DFT results

formula	space group	system	functional	remark	result
AlCoRh2	-	(11-20) film, ~8 Å thick, outermost Al replaced by Pt	hybrid DFT (HSE06)	-	net magnetic moment μ 0.85 μB/atom
In2Al4As5Sb	P3m1	Sn substituting for Al (site 2 of 4), 1 in 16	DFT (PBEsol)	doubtful: the moment doesn't fit the electron count, so bands are partly filled on this k-mesh	calculated E_LUMO − E_HOMO 0.000 eV
CoRh2	-	(0001) film, roughly 13 Å in thickness, corresponding to a {111} face of the cubic parent	DFT (r2SCAN)	-	net magnetic moment μ 0.82 μB/atom
Co2Te2ClBr	Pmm2	sheet, 2 layers	hybrid DFT (HSE06)	-	calculated bandgap energy 0.00 eV
Ga4InPt3La2	C222	-	rMS-RPBEl	-	mean density of states in a window of roughly ±0.4 eV centred on E_F 0.547 states/eV per atom
Ni4Ti3	R-3	point defect La_Ti, 1 out of 12	DFT (PBEsol)	-	mean density of states in a window of roughly ±0.4 eV centred on E_F 0.795 states/eV per atom
TlAg2AsS4(010) surface	I222	thickness t = 10.1 Å	hybrid DFT (HSE06)	-	calculated bandgap energy 2.19 eV
Sn3ZnMg4(110) surface	P4/mmm	thickness t = 6.8 Å	rev-vdW-DF2	-	mean density of states in a window of roughly ±0.2 eV centred on E_F 0.418 states/eV per atom